Computed values

compound	symmetry	case	theory	E_vac − E_F [eV]
monoclinic Y5S6	C2/m	(010) surface plane, slab thickness = 11.5 Å	r2SCAN	2.74